DFT results

[LAK ΔSCF on r2SCAN geometries] a-In–Ga–Zn–O with cation ratio In:Ga:Zn = 10:1:1, Zn atom (neighbours O at 1.96, 2.04, 2.07, 2.07 and 2.39 Å; nearest metal In at 2.97 Å; 2.18 Å from the defect) at interstitial H (charge +1; as a hydroxyl; nearest metals Zn at 2.2 Å, In at 2.5 Å, In at 2.6 Å, In at 2.7 Å and In at 2.9 Å) (remark: not checked against measurements; a learned potential made the glass; without the cell's charged background, about 0.2 eV higher per unit of positive charge): Zn 2p core-level binding energy shift relative to the Zn average in the defect-free film = 0.17 eV
[PBE0-D3(BJ)//ωB97X-D3(BJ)] gaseous SnMeF3, name: trifluoro(methyl)tin (remark: not checked against measurements): IE_v = 12.36 eV, adiabatic IE = 11.41 eV, vertical electron affinity = 0.36 eV, adiabatic electron affinity = 1.35 eV, vertical detachment energy of the anion = 3.04 eV